First-principles data

Compound, Space group, Case, Functional, Result
platinum tin niobium sulfide (PtSn2Nb2S10), Cm, -, rVV10, atomic volume 22 Å^3/atom
intermetallic Ca2Pd2Ga(100) surface, C2/c, t_film = 14.3 Å, PET-MAD-S 1.6 (machine-learned potential), specific surface energy 0.9 J/m²